When the gas-phase dissociative ionization e⁻ + Zr(NH2)2(NMe2) → Zr(NH2)(NMe2) + NH2⁺ + 2 e⁻ is calculated with PBE0-D3(BJ)//ωB97X-D3(BJ) (remark: not checked against measurements; a ground state's spin is unsure), the E_th (thermochemical, 0 K) is 15.53 eV.
When the gas-phase dissociative electron attachment e⁻ + HNO3 → NO2 + OH⁻ (parent molecule: nitric acid) is calculated with CCSD(T)//ωB97X-D3(BJ) (remark: not checked against measurements), the E_th (thermochemical, 0 K) is 0.25 eV.
We ran PBE0-D3(BJ)//ωB97X-D3(BJ) on the gas-phase dissociative ionization e⁻ + InCl2(NEtMe) → InCl(NEtMe) + Cl⁺ + 2 e⁻ (remark: not checked against measurements) and found that its E_th (thermochemical, 0 K) is 16.57 eV.
We ran ωB97M-V//ωB97X-D3(BJ) on the gas-phase dissociative electron attachment e⁻ + Al(vinyl)Cl2 → Al(vinyl)Cl + Cl⁻ (remark: not checked against measurements) and found that its E_th (thermochemical, 0 K) is 1.62 eV.
When e + Cr(CO)4 → CO + Cr(CO)3+ + 2e (dissociative ionization, gas phase) is calculated with r2SCAN-D4//ωB97X-D3(BJ), the E_th (thermochemical, 0 K) is 8.61 eV.
We ran ωB97M-V//ωB97X-D3(BJ) on the CClI2 + Cl⁻ channel of DEA to gaseous CCl2I2 (remark: not checked against measurements) and found that its E_th (thermochemical, 0 K) is -0.71 eV.
When the ionizing collision of an electron with a free LuH molecule yielding Lu + H⁺ + 2e is calculated with ωB97M-V//ωB97X-D3(BJ) (remark: not checked against measurements; includes a large, rough spin-orbit shift; an atom's spin-orbit lowering may be too small), the E_th (thermochemical, 0 K) is 16.60 eV.
When the gas-phase dissociative ionization e⁻ + NsBu2 → CH3CH2CHNCH(CH3)CH2CH3⁺ + CH3 + 2 e⁻ (parent molecule: di-sec-butylaminyl radical) is calculated with PBE0-D3(BJ)//ωB97X-D3(BJ) (remark: not checked against measurements), the E_th (thermochemical, 0 K) is 9.05 eV.
When the gas-phase dissociative ionization e⁻ + AuCl(CNMe) → AuCl + CNMe⁺ + 2 e⁻ (CNMe: methyl isocyanide) is calculated with PBE0-D3(BJ)//ωB97X-D3(BJ) (remark: not checked against measurements), the E_th (thermochemical, 0 K) is 14.13 eV.
We ran CCSD(T)//ωB97X-D3(BJ) on the gas-phase ion-pair formation e⁻ + Al(OiPr) → Al⁺ + OiPr⁻ + e⁻ (remark: not checked against measurements) and found that its E_th (thermochemical, 0 K) is 9.30 eV.
When the gas-phase dissociative ionization e⁻ + MgCl(OH) → MgCl⁺ + OH + 2 e⁻ is calculated with CCSD(T)//ωB97X-D3(BJ) (remark: not checked against measurements), the E_th (thermochemical, 0 K) is 12.42 eV.
When the gas-phase dissociative ionization e⁻ + InMe2(OH) → InMe2 + OH⁺ + 2 e⁻ is calculated with r2SCAN-D4//ωB97X-D3(BJ) (remark: not checked against measurements), the E_th (thermochemical, 0 K) is 16.84 eV.
When the gas-phase dissociative electron attachment e⁻ + SiMe3(OAc) → SiMe2(OAc) + CH3⁻ is calculated with B2GP-PLYP-D3(BJ)//ωB97X-D3(BJ) (remark: not checked against measurements), the E_th (thermochemical, 0 K) is 3.94 eV.
We ran B2GP-PLYP-D3(BJ)//ωB97X-D3(BJ) on the gas-phase dissociative electron attachment e⁻ + Sn(OH)(Me-amd) → Sn(OH) + Me-amd⁻ (Me-amd: N,N'-dimethylacetamidinato) (remark: not checked against measurements) and found that its E_th (thermochemical, 0 K) is 1.89 eV.
We ran PBE0-D3(BJ)//ωB97X-D3(BJ) on the gas-phase dissociative electron attachment e⁻ + AlMe(SiH3) → Al(SiH3)⁻ + CH3 (remark: not checked against measurements) and found that its E_th (thermochemical, 0 K) is 1.35 eV.
We ran ωB97M-V//ωB97X-D3(BJ) on TiBr3⁺ formation from gas-phase TiBr4 (e⁻ + TiBr4 → TiBr3⁺ + Br + 2e⁻) (remark: not checked against measurements) and found that its E_th (thermochemical, 0 K) is 11.78 eV.
We ran PBE0-D3(BJ)//ωB97X-D3(BJ) on the gas-phase dissociative ionization e⁻ + GaMeI → GaMe⁺ + I + 2 e⁻ (remark: not checked against measurements) and found that its E_th (thermochemical, 0 K) is 9.58 eV.
We ran PBE0-D3(BJ)//ωB97X-D3(BJ) on the gas-phase dissociative ionization e⁻ + IrCp(CO)(OH2) → Ir(CO)(OH2)⁺ + Cp + 2 e⁻ (remark: not checked against measurements) and found that its E_th (thermochemical, 0 K) is 10.50 eV.
We ran PBE0-D3(BJ)//ωB97X-D3(BJ) on the gas-phase dissociative electron attachment e⁻ + SnCl2I → SnClI + Cl⁻ (remark: not checked against measurements) and found that its E_th (thermochemical, 0 K) is -1.46 eV.
When the process e⁻ + S(NH2)2 → H2NS⁻ + NH2 (DEA, gas phase) is calculated with CCSD(T)//ωB97X-D3(BJ) (remark: not checked against measurements), the E_th (thermochemical, 0 K) is 1.38 eV.
When the gas-phase ion-pair formation e⁻ + Mo(dmae)2 → Mo(dmae)⁺ + dmae⁻ + e⁻ (dmae: 2-dimethylaminoethoxo) is calculated with ωB97M-V//ωB97X-D3(BJ) (remark: not checked against measurements; a ground state's spin is unsure), the E_th (thermochemical, 0 K) is 8.70 eV.
When the gas-phase dissociative electron attachment e⁻ + SnCl2(NMe3) → SnCl(NMe3) + Cl⁻ is calculated with PBE0-D3(BJ)//ωB97X-D3(BJ) (remark: not checked against measurements), the E_th (thermochemical, 0 K) is 0.61 eV.
We ran r2SCAN-D4//ωB97X-D3(BJ) on the gas-phase dissociative ionization e⁻ + HfCp2Cl2 → HfCpCl2 + Cp⁺ + 2 e⁻ (remark: not checked against measurements) and found that its E_th (thermochemical, 0 K) is 11.92 eV.
When the gas-phase dissociative electron attachment e⁻ + Ti(NH2)2(NMe2)2 → Ti(NH2)2(NMe2)⁻ + NMe2 is calculated with B2GP-PLYP-D3(BJ)//ωB97X-D3(BJ) (remark: not checked against measurements; a ground state's spin is unsure), the E_th (thermochemical, 0 K) is 3.64 eV.